free pair of neutral germanium and bismuth atoms, lowest electronic state found, relative to the separate atoms
functional: scalar-relativistic CCSD(T)
remark: not checked against measurements; lacks spin-orbit coupling, which matters here
two-body interaction energy at 1.1 Å separation: 141.7 eV
two-body interaction energy at 1.2 Å separation: 90.19 eV
two-body interaction energy at 1.3 Å separation: 57.96 eV
two-body interaction energy at 1.4 Å separation: 37.28 eV
two-body interaction energy at 1.5 Å separation: 23.71 eV
two-body interaction energy at 1.6 Å separation: 14.67 eV